DFT results

We ran r²SCAN+rVV10 on the reaction O-H* + B(OEt)3 → O-B(OEt)2* + EtOH (first ligand exchange) on SiO2(101) surface (α-cristobalite) bearing 4.9 OH/nm² as single silanols (1.63 nm² cell) (remark: not checked against measurements) and found that its pre-reaction adsorption energy, negative when bound is -1.09 eV, its reaction energy from separated reactants to separated products is -0.35 eV, its energy of the separated products relative to the separated reactants, at the best site found is -0.51 eV, its energy of the adsorbed products relative to the separated reactants, before desorption is -1.01 eV and its E_des of the gaseous product is 0.65 eV.
We ran rev-vdW-DF2//r²SCAN+rVV10 on the reaction AlMe2(OiPr) → AlMe(OiPr)* + Me* (dissociative adsorption) on bare Si(100) with asymmetric dimers in a p(2×2) arrangement (1.18 nm² cell) (remark: not checked against measurements) and found that its pre-reaction adsorption energy, negative when bound is -2.59 eV, its E_rxn (product vs. separated reactants) is -3.13 eV and its energy of reaction from isolated reactants to product, at the best site identified is -3.20 eV.
We ran HSE06-D3(BJ)//r²SCAN+rVV10 on the etch step (*N)2(*NH)SiH + H2O(g) → (*N)2(*NH)Si(OH) + H2(g) (H2O replacing H) on β-Si3N4(0001) with 6.0 NH2 and 6.0 NH per nm² (1.50 nm² cell) (remark: not checked against measurements) and found that its initial-state adsorption energy Ead (negative for binding) is -0.57 eV, its reaction energy from separated reactants to separated products is -1.21 eV, its reaction energy before product desorption (relative to isolated reactants) is -1.29 eV and its desorption energy of the gas-phase product is 0.08 eV.
When the reaction PH3(g) + Cl* → PH2* + HCl(g) (exchange with a surface group; the two bonds swap partners) at a surface Ge atom on Ge(111) surface covered with adsorbed chlorine (1.25 nm² cell) is calculated with HSE06-D3(BJ)//r²SCAN+rVV10 with a ωB97M-V cluster correction (remark: not checked against measurements), the pre-reaction adsorption energy, negative when bound is -0.15 eV, the reaction energy from separated reactants to separated products is 0.09 eV, the energy of the adsorbed products relative to the separated reactants, before desorption is -0.06 eV and the E_des of the gaseous product is 0.15 eV.
We ran rev-vdW-DF2//r²SCAN+rVV10 on the reaction SiH4(g) → SiH3* + H* (dissociative adsorption; SiH3 goes to the Si atom and H to the Ga atom) at the two atoms of one dimer (bare Si and bare Ga) on bare Si(001)-2×1 surface (2.36 nm² cell) (remark: not checked against measurements) and found that its pre-reaction adsorption energy, negative when bound is -0.39 eV and its E_rxn (product vs. separated reactants) is -1.17 eV.
We ran rev-vdW-DF2//r²SCAN+rVV10 on the reaction O-H* + Si(OEt)4 → O-Si(OEt)3* + EtOH (first ligand exchange) on hydroxylated monoclinic HfO2(-111), with 2.3 terminal OH and 2.3 bridging OH per nm² (1.31 nm² cell) (remark: not checked against measurements) and found that its pre-reaction adsorption energy, negative when bound is -2.06 eV, its reaction energy from separated reactants to separated products is -1.34 eV, its energy of the separated products relative to the separated reactants, at the best site found is -1.91 eV, its energy of the adsorbed products relative to the separated reactants, before desorption is -2.11 eV and its E_des of the gaseous product is 0.77 eV.
We ran rev-vdW-DF2//r²SCAN+rVV10 on the reaction N-AlMe(OiPr)* + N → N-AlMe(OCMe2)* + NH (hydrogen abstraction by a radical; following N-H* + AlMe2(OiPr) → N-AlMe(OiPr)* + CH4; the grafted Al is bonded to one N and one NH2 of the surface) on AlN(10-10), with one NH2 on each top Al and one H on each top N (0.93 nm² cell) (remark: not checked against measurements; no other adsorption site was searched) and found that its reactant Ead (negative for exothermic adsorption) is -0.14 eV.
When the etch step *AlF3 + HF(g) → *AlF3-F + H (on 1 O) (HF splitting its H-F bond) on fluorinated α-Al2O3(1-102), with 8.2 terminal F and 8.2 bridging F per nm² (1.22 nm² cell) is calculated with r²SCAN+rVV10 (remark: not checked against measurements; the surface is metastable, as it has a lower form), the initial-state adsorption energy Ead (negative for binding) is -1.55 eV.